First-principles data

KCdFBrCl (P1) by AM05 (remark: doubtful: it includes the strain energy of another functional's geometry) => total energy minus that of the Pm configuration in which 57% of pairs are unlike -0.278 meV/atom